Compound	System	Functional	Remark	E<sub>int</sub> at R = 1.2 Å [eV]	E<sub>int</sub> at R = 1.3 Å [eV]	E<sub>int</sub> at R = 1.4 Å [eV]	E<sub>int</sub> at R = 1.5 Å [eV]	E<sub>int</sub> at R = 1.6 Å [eV]	E<sub>int</sub> at R = 1.8 Å [eV]
two-atom system of uncharged He and Be in free space	lowest potential curve found, separated-atom asymptote set to zero	scalar-relativistic r2SCAN	not checked against measurements	2.608	2.112	1.748	1.460	1.222	0.841